First-principles data

## gas-phase reaction Si3H8 + H2O → SiH2(SiH3)(OH) + SiH4
CCSD(T)//PBE0-D3(BJ) results
remark: not checked against measurements; the barrier from the reactants' complex may be much higher
ΔH^‡ at 298 K for one step, referenced to isolated reactants: 170.8 kJ/mol

## gas-phase dissociative electron attachment e⁻ + Rh(Me-amd)(CO)2 → Rh(CO)2⁻ + Me-amd, Me-amd: N,N'-dimethylacetamidinato
r2SCAN-D4//ωB97X-D3(BJ) results
remark: not checked against measurements
thermochemical threshold E_th(0 K): 1.59 eV

## fully strained (unrelaxed in-plane) epitaxial Al layer on Rh(111), 1 monolayer
r2SCAN+rVV10 results
remark: the slab's magnetism may be an artefact
Φ: 4.51 eV
minimum first-layer–substrate Rh distance: 2.56 Å
first-layer Bader charge per atom: 1.08 e
top-layer spin magnetic moment per atom (Hirshfeld, absolute value): 0.00 Bohr magnetons

## amorphous In-Ga mixed oxide with a molar In-to-Ga ratio of 3:1, O atom (bonded to 2 In and 1 Ga; 3.41 Å from the defect) at interstitial H (charge -1; as H on metal; nearest metals Ga at 1.5 Å, Ga at 3.0 Å, In at 3.0 Å, Ga at 3.1 Å and Ga at 3.2 Å)
r2SCAN results
remark: such values missed their lab check; a learned potential made the glass; usually not the lowest form at this charge; the sign means little, as η is near 1
oxygen-17 quadrupolar coupling C_Q: 1.20 MHz
electric field gradient asymmetry parameter: 0.93

## F⁻ + IrF2⁺ ion-pair channel of gas-phase IrF3 under electron impact
B2GP-PLYP-D3(BJ)//ωB97X-D3(BJ) results
remark: not checked against measurements
thermochemical threshold E_th(0 K): 10.25 eV

## gaseous Fe(CO)3(NH3), name: amminetricarbonyliron
binary-encounter-Bethe (BEB) theory on Hartree-Fock orbitals with an ωB97M-V threshold results
remark: not checked against measurements; Hartree-Fock's electronic state may differ from DFT's
σ_max (total electron-impact ionization): 14.1 Å²
electron impact energy at maximum σ_ion: 94 eV

## reaction SiH(OH)2⁺(g) → SiH(OH)⁺(g) + OH(g)
ωB97M-V//ωB97X-D3(BJ) results
remark: not checked against measurements
0 K dissociation energy: 5.79 eV

## bare Mo(110), Mo(CO)6 adsorbed on a full inhibitor layer of hexafluoroacetylacetone (enol) (bound by Hhfac → C5HO2F6* + ½ H2; 2.6 per nm²), less one molecule per cell,, 1.54 nm² cell, gas at 10 Pa
transition-state theory on optB88-vdW//r2SCAN+rVV10 results
remark: not checked against measurements; with estimated vibrations
log10 of the equilibrium fractional coverage by the intact molecule at 250 °C, ignoring reactions: -4.8

## amorphous In-Ga-Zn oxide (In:Ga:Zn = 2:1:2), O atom (bonded to 1 In and 3 Zn; 2.89 Å from the defect) at interstitial H (charge +1; as a hydroxyl; nearest metals In at 2.6 Å, In at 2.7 Å, Zn at 2.7 Å, Zn at 2.8 Å and Zn at 3.0 Å)
HSE06 on r2SCAN geometries results
remark: such values missed their lab check; a learned potential made the glass
oxygen-17 quadrupolar coupling C_Q: 1.52 MHz

## solid-to-gas transition of Mo2Cl10, molecular crystal, space group P-1, 1 formula unit per primitive cell
r2SCAN+rVV10//rev-vdW-DF2 results
remark: the same calculation in rev-vdW-DF2 missed its lab check on differences between like compounds; the crystal has an imaginary mode; the crystal's electronic state is unsure
electronic energy change on sublimation (no vibrational terms): 133.6 kJ/mol
ΔH_sub(298 K): 128.9 kJ/mol

## wurtzite Ga0.75Sc0.25N containing 4.17 at.% yttrium relative to total cations, stress-free, one quasi-random Ga34Sc12Y2N48 cell, uniform polarization reversal through the layered hexagonal structure
PBEsol results
remark: not checked against measurements
ferroelectric switching barrier: 221.7 meV per formula unit
end-point energy difference of the switching path (final minus initial) at fixed dopant arrangement: 3.4 meV per formula unit

## the aqueous cleavage of the In-As bond of In(OH)2(H2O)-AsH2 (a cluster model of InAs) by HF, 3 further explicit waters, etchant at 1 mol/L, a path on which the metal first binds the new group
PBE0-D3(BJ)/SMD//B3LYP-D4 results
remark: this method missed its lab check; includes the metal's uptake of water; the metal may hold too few waters
Gibbs free energy of the reactant complex relative to the separated reactants at 25 °C: -20.8 kJ/mol
G_rel of the 1st intermediate (intact bond, new metal-bound group other than H2O, T = 25 °C, referenced to separated reactants): -2.7 kJ/mol
TS2 free energy vs. free reactants (3 H transfers, 25 °C): 57.3 kJ/mol
relative Gibbs energy ΔG of INT2 (bond uncleaved, incoming non-water group bound to the metal, 25 °C, separated reactants as zero): 19.8 kJ/mol
Gibbs free energy of TS3 (In-As bond cleavage) relative to the separated reactants at 25 °C: 38.9 kJ/mol
G_rel of the product complex (25 °C, reference: infinitely separated reactants): 28.3 kJ/mol

## rocksalt MgO, Pd incorporated on the Mg sublattice
HSE06 results
nearest-neighbour Pd–O distance, charge state +2: 2.01 Å
Pd dopant offset from the lattice site at q = +2: 0.00 Å
nearest-neighbour Pd–O distance, charge state +1: 2.05 Å
Pd dopant offset from the lattice site at q = +1: 0.00 Å
nearest-neighbour Pd–O distance, charge state 0: 2.19 Å
Pd dopant offset from the lattice site at q = 0: 0.00 Å

## CCHCHC(CC)CC adsorbed on the Ru (10-11) facet
rev-vdW-DF2 results
remark: this method missed its lab check
formation energy relative to CH4(g) and H2(g): 8.19 eV

## reaction TiCpCl* → TiCl* + (Cp)* on Al-terminated γ-TiAl(110)
RPBE//rev-vdW-DF2 results
remark: may include the slab's own magnetism; the saddle has no imaginary mode on a rigid slab
transition-state energy relative to the adsorbed reactant: 1.64 eV

## bare W(110), F atom (bonded to W of the surface) of reacted hexafluorobutadiene (split into 3 × F (on W) and C4F3 (on W)), coverage 0.88 per nm²
PBEsol ΔSCF on r2SCAN+rVV10 geometries results
remark: not checked against measurements; other products may be lower
core-level shift (CLS) of F 1s, after addition of the surface's pre-adsorption work function, with respect to F bonded to C and 1.31 Å from its heavy neighbour in the free C4F6 molecule: -5.98 eV

## indium aluminum arsenide In3AlAs4 (space group P-43m, #215), P at an interstitial site, an ordered alloy
r2SCAN+rVV10 results
remark: the spin is unsure; a lower state may be missing
no. of unpaired electrons for defect charge +1: 0.0
no. of unpaired electrons for defect charge 0: 1
local magnetic moment on the P atom in charge state 0, within its PAW sphere: 0.20 Bohr magnetons

## an isolated pair of neutral Sc and Ni atoms, lowest electronic state found, relative to the separate atoms
scalar-relativistic MP2 results
remark: not checked against measurements
interatomic potential at 0.6 Å: 547.1 eV
interatomic potential at 0.7 Å: 294.6 eV
interatomic potential at 0.8 Å: 168.0 eV
interatomic potential at 0.9 Å: 99.12 eV
interatomic potential at 1 Å: 58.17 eV
interatomic potential at 1.1 Å: 32.39 eV

## reaction Nb(N(CH3)2)* + H* → Nb* + HN(CH3)2* on Si-terminated NbSi2(10-12)
r2SCAN+rVV10//rev-vdW-DF2 results
remark: this method puts whole depositions too far uphill; the surface itself rearranges
reaction energy relative to isolated adsorbed species, without coadsorbate interactions: 0.66 eV

## Si(SiH3)2(OH)-SiH3 + OH⁻ + N(CH3)4⁺ (aqueous Si–Si cleavage, Si cluster model), 3 further explicit waters, etchant at 1 mol/L, its parts already together, associative path
PBE0-D3(BJ)/SMD//B3LYP-D4 results
remark: this method missed its lab check
Gibbs energy of activation at 25 °C taken as the largest increase from the reactants or any preceding minimum: 55.8 kJ/mol
log10 of the reaction rate per bond in 1/s from the Eyring equation at 25 °C with the preassociated etchant complex at 1 M: 3.0

## amorphous phase of In-Ga-Zn-O with 1:3:2 cation stoichiometry, O atom (bonded to 2 In and 1 Ga at 1.84 to 2.19 Å), defect-free, quenched sample 4
r2SCAN with semicore states results
remark: such values missed their lab check; a learned potential made the glass
oxygen-17 quadrupolar coupling C_Q: 5.02 MHz

## amorphous Si3N4 with 4.3 NH2 and 4.3 NH per nm², H2 adsorbed on a full inhibitor layer of hexafluoroacetylacetone (enol) (bound by Hhfac + NH2* → C5HO2F6* + NH3; 1.7 per nm²), 1.16 nm² cell
r2SCAN+rVV10 results
remark: one patch of a glass that a learned potential made; the slab has a lower form
change in the cell's dipole moment on adsorption (positive if its positive end points outward): 0.01 e Å
ZPVE contribution to the adsorption energy: 0.04 eV
harmonic adsorption entropy at 250 °C and 1 bar: -58 J/(mol K)

## amorphous phase of In-Ga-Zn-O with 3:1:1 cation stoichiometry, hydroxyl's O at interstitial H (charge +1)
HSE06 on r2SCAN geometries results
remark: such values missed their lab check; a learned potential made the glass; some sites include a lasting rearrangement of the glass
mean absolute ¹⁷O NQCC (C_Q) of 16 oxygen sites: 5.51 MHz
¹⁷O NMR quadrupolar coupling magnitude abs(C_Q), lowest of 16 sites: 3.58 MHz
¹⁷O NMR quadrupolar coupling magnitude abs(C_Q), highest of 16 sites: 6.89 MHz
site-to-site variation in the absolute ¹⁷O quadrupole coupling constant C_Q (1σ, 16 sites): 0.93 MHz

## RhBi2 (space group P-1), r2SCAN structure, axes a < b < c
r2SCAN+SOC + Boltzmann transport with a constant relaxation time results
remark: the same calculation in r2SCAN missed its lab check on Hall coefficients for a constant mean free path; without dispersion, so weakly bound layers or chains may lie too far apart; a component's sign depends on the scattering that is assumed
direction-averaged ordinary low-field Hall coefficient R_H at 295 K (negative for electrons): 13.7 ×10⁻¹⁰ m³/C

## amorphous SiOCN containing 11 atomic percent hydrogen (modeled as Si40O40N18C10H14), one HF molecule, at one cell's bottleneck, centred 2.74 Å from the nearest atom of the undisturbed glass, closest contact H to O 2.33 Å
transition-state theory on r2SCAN+rVV10 results
remark: not checked against measurements; the glass is a bond-switching model; may hold only below about 10^0 Pa; for the intact gas, which may also react with the glass; uncertain by an order of magnitude or more; a real film may be far more permeable
base-10 logarithm of the gas permeability of that cell in mol/(m·s·Pa) at 25 °C in the dilute limit: -8.7

## amorphous Ga-Zn mixed oxide with a molar Ga-to-Zn ratio of 1:2, O atom (bonded to 1 Ga and 3 Zn at 1.87 to 2.47 Å), defect-free, quenched sample 2
r2SCAN with semicore states results
remark: such values missed their lab check; a learned potential made the glass
oxygen-17 quadrupolar coupling C_Q: -3.54 MHz

## the aqueous cleavage of the Si-C bond of Si(OSiH3)3-CH3 (a cluster model of a low-k organosilicate) by water (helped by NH3), 3 further explicit waters, etchant at 1 mol/L, associative path
ωB97M-V/SMD//B3LYP-D4 results
remark: this method missed its lab check
gas-phase electronic contribution to the activation free energy at 25 °C: 123.0 kJ/mol
continuum solvation contribution to ΔG‡ at 25 °C: -21.7 kJ/mol
ΔZPE term of the free-energy barrier ΔG‡ at 25 °C: 6.4 kJ/mol
thermal enthalpy contribution to the Gibbs free energy of activation at 25 °C: -4.7 kJ/mol
−TΔS‡ at 25 °C: 66.9 kJ/mol

## m-HfO2, vanadium incorporated on the Hf sublattice, net spin 1 μB at charge 0 and 2 μB at charge -1
HSE06 results
remark: from an extrapolated curve; such barriers missed their lab check, and real ones can be far lower
classical e⁻ capture barrier (CCD curve crossing, q_initial = 0): 0.87 eV

## Mg–Te pair (neutral atoms, isolated), lowest electronic state found, classical scattering by the repulsive part of the potential, by centre-of-mass energy
scalar-relativistic r2SCAN results
remark: not checked against measurements
cross section for momentum transfer at an energy of 100 eV: 3.83 Å²
cross section for momentum transfer at an energy of 300 eV: 2.29 Å²
cross section for momentum transfer at an energy of 1000 eV: 1.16 Å²

## CH3CH(CH3)OH(a) → CH3CH(CH3)O(a) + H(a) step on the C49-TiSi2(021) slab terminated by Si (bulk cell with a < c < b)
r2SCAN+rVV10//rev-vdW-DF2 results
remark: the same calculation in rev-vdW-DF2 missed its lab check
transition-state energy relative to the adsorbed reactant: 0.37 eV
E_TS relative to the gas-phase reactant: -0.35 eV

## clean NiAl(110) slab, C atom (bonded to 3 H and N; one of 8 alike) of intact adsorbed Hf(NMe2)4, coverage 1.08 per nm²
r2SCAN ΔSCF on r2SCAN+rVV10 geometries results
remark: not checked against measurements
C 1s core-level shift relative to C bonded to 3 H and N in gas-phase Hf(NMe2)4 (adsorbate-free surface's work function added): -0.68 eV
ΔBE_initial(C 1s) vs. C bonded to 3 H and N in Hf(NMe2)4(g), with Φ of the adsorbate-free surface added: 1.25 eV
final-state (screening) part of the C 1s shift (relative to C bonded to 3 H and N in gaseous Hf(NMe2)4, after adding the adsorbate-free surface's work function): -1.93 eV

## a 5-atom Sb cluster on bare cubic TaN(100), distorted, lowest form found, unreacted with the surface
PBEsol results
remark: the same calculation in r2SCAN+rVV10 missed its lab check; a larger cell may hold a lower, longer shape; a soft, vacancy-free slab, unlike the real crystal
binding energy per atom relative to isolated adatoms (positive = bound): 0.31 eV
E_detach (one atom to an isolated adatom): 0.03 eV
average binding energy per atom of the supported cluster, free-atom reference (positive = bound): 3.56 eV
E_frag (3 + 2 atoms, fragments adsorbed): 0.20 eV